Within DFT (r2SCAN), a Ga atom (bonded to 5 O; to 6 O without the defect; 3.40 Å from the defect) at interstitial H (charge +1; as a hydroxyl; nearest metals Zn at 2.2 Å, Zn at 2.4 Å, Zn at 2.7 Å, In at 2.7 Å and In at 2.9 Å) in InGaZnO₄ with an amorphous structure (remark: not checked against measurements; a learned potential made the glass; without the cell's charged background, about 0.2 eV higher per unit of positive charge; with the core hole its sign may differ) is found to have a Ga 1s binding energy shift in the initial-state approximation, relative to the Ga mean in the pristine film of 0.45 eV and an initial-state ΔBE(Ga 1s) vs. the same atom without the defect of 0.53 eV.